{"formula": "CrAl", "sg": "P4/nmm, no. 129", "xc": "RPA@r2SCAN", "energy of formation [eV per atom]": -0.15}
{"formula": "Mg5OSe4", "sg": "Immm", "xc": "GGA-PBEsol", "energy of formation [eV per atom]": -1.39}
{"formula": "Ag2CdSnSe2Te2", "sg": "C2, no. 5", "xc": "PET-OMat-S (machine-learned potential)", "energy of formation [eV per atom]": -0.29}
{"formula": "LiZrCoPb", "sg": "P4222, no. 93", "xc": "PET-OMat-S (machine-learned potential)", "energy of formation [eV per atom]": -0.09}
{"formula": "Au9CuNi2", "sg": "Cmmm, no. 65", "xc": "r²SCAN", "energy of formation [eV per atom]": 0.02}
{"formula": "Cs2BaCd2Se4", "sg": "C2/m, no. 12", "xc": "WC", "remark": "doubtful: it includes the strain energy of another functional's geometry", "energy of formation [eV per atom]": -1.17}
{"formula": "AlPd6Te", "sg": "P4/mmm, no. 123", "xc": "r2SCAN+SOC", "energy of formation [eV per atom]": -0.40}
{"formula": "Sc5Co4Sb", "sg": "P4/mmm, no. 123", "xc": "r²SCAN", "remark": "doubtful", "energy of formation [eV per atom]": -0.38}
{"formula": "In2GaSb3", "sg": "C2/c", "xc": "r²SCAN", "energy of formation [eV per atom]": 0.00}
{"formula": "TaNiGe", "sg": "P-62m, no. 189", "xc": "GGA-PBEsol", "energy of formation [eV per atom]": -0.42}
{"formula": "Hf2PdO", "sg": "Cmcm", "xc": "HSE", "energy of formation [eV per atom]": -1.53}
{"formula": "Ru3Mo3Ni2", "sg": "P4mm", "xc": "MACE-MPA-0 (machine-learned potential)", "energy of formation [eV per atom]": 0.09}
{"formula": "SrPtZnAs2", "sg": "I-4m2", "xc": "MS-B86bl", "remark": "doubtful: it includes the strain energy of another functional's geometry", "energy of formation [eV per atom]": -0.62}
{"formula": "ZrTiFe2Ir2Al2", "sg": "P-4m2, no. 115", "xc": "revTPSS", "remark": "doubtful: it includes the strain energy of another functional's geometry", "energy of formation [eV per atom]": -0.73}
{"formula": "UO2H2", "sg": "R-3m, no. 166", "xc": "SevenNet-l3i5+D3(BJ) (machine-learned potential)", "energy of formation [eV per atom]": -1.29}
{"formula": "Ti3Sb", "sg": "Cmcm, no. 63", "xc": "BEEF-vdW", "remark": "doubtful: it includes the strain energy of another functional's geometry", "energy of formation [eV per atom]": -0.34}